DFT results

PBEsol ΔSCF on r2SCAN+rVV10 geometries run on bare β-Si3N4(0001), Cl atom (bonded to Si, and to Si of the surface; Cl-Si 2.18 Å, Cl-surface Si 2.19 Å; one of 2 alike) of intact adsorbed Si2Cl6, coverage 0.67 per nm² (remark: not checked against measurements; the surface is metastable, as it has a lower form; partly dissociated, with a bond stretched by over 18%; at best metastable, as a reacted form is lower) finished: Cl 2p3/2 core-level shift (CLS) from the line of Cl bound to Si in gas-phase Si₂Cl₆ = -0.50 eV
r2SCAN with HSE06 band edges run on Zn₂SnO₄ (#91), B dopant on a Sn site, optimal growth conditions for doping, B at -5 eV and Sn at -3.41 eV on a chemical-potential scale where the pure elements are 0 (remark: not checked against measurements) finished: charge-state +2 formation energy (EF at the VB maximum) = 1.21 eV, charge-state +1 formation energy (EF at the VB maximum) = 2.19 eV, charge-state -1 formation energy (EF at the VB maximum) = 4.45 eV, formation energy with the Fermi level at midgap = 2.81 eV
r2SCAN+rVV10 run on Ta₃N₅ in non-crystalline form, one He atom, at one cell's bottleneck, in a ring of 4 Ta and 4 N atoms, centred 1.66 Å from the nearest atom of the undisturbed glass, closest contact He to N 1.94 Å, at the transition state (remark: a learned potential made the glass) finished: highest harmonic vibrational wavenumber of the guest in the rigid glass = 930 cm⁻¹, 2nd highest harmonic frequency of the guest (host atoms fixed) = 560 cm⁻¹
r2SCAN run on an N dangling bond (backed by three Ga) with O in place of the N near the interface of Si3N4 on the polar faces of Al0.25Ga0.75N, 1.0 Å into the Al0.25Ga0.75N from interface 2, the N face, (000-1), of Al0.25Ga0.75N against Si3N4 (remark: one site in one model; shallow levels aren't counted) finished: stable charge from the valence band maximum to the conduction band minimum of Al₀.₂₅Ga₀.₇₅N = 0.00 e